Computed values

At the PBEsol level, trigonal V₅Mo (space group P3̄m1, no. 164) ((0001) biaxial strain, ε = +2.4%) shows a density of states within about 0.2 eV of the Fermi energy of 1.349 states/eV per atom and a mean biaxial stress (tension positive) of 3.678 GPa.